Crystal & Case & Theory & Remark & Result \\
\hline
perovskite CaTiO$_3$ with 6 Ca replaced by La and 6 Ti by Al in a supercell of 8 formula units & single SQS, relaxed to zero stress & PBEsol & not checked against measurements & ΔE vs. 0.25 CaTiO$_3$ (perovskite) + 0.75 LaAlO$_3$ (perovskite) 53.7 meV per formula unit \\
transformation of HBr plus In(OH)$_2$(SbH$_2$)(H$_2$O) into InBr(OH)$_2$(H$_2$O) plus SbH$_3$ under aqueous conditions & 1 M in pure H2O, no dissociation, no explicit solvent waters & ωB97M-V/SMD//B3LYP-D4 & checked against only a few measurements & free-energy change ΔG from reactants to products at 25 °C -49.0 kJ mol⁻¹; reaction electronic energy -46.6 kJ mol⁻¹ \\